gaseous CoF by PBE0-D3(BJ) → energy of the quintet relative to the triplet 6.6 kJ/mol